DFT results

r²SCAN predicts that trigonal Zn<sub>3</sub>P<sub>2</sub>S<sub>8</sub> in P-3m1 has a distance to the convex hull of 83 meV/atom, a cohesive energy E<sub>c</sub> of 3.18 eV per atom and a mass per unit volume of 3.03 g/cm^3.
HSE06 predicts that ZnNiP2O7 in P-1 has a calculated E<sub>g</sub> (direct) of 5.11 eV.
r²SCAN gives tetragonal RuPd<sub>2</sub>Pt in P4mm a B<sub>0</sub> of 235 GPa.
r²SCAN predicts that triclinic TlPd(SO<sub>4</sub>)<sub>2</sub> in P-1 has a total magnetic moment per atom of 0.00 μB/atom.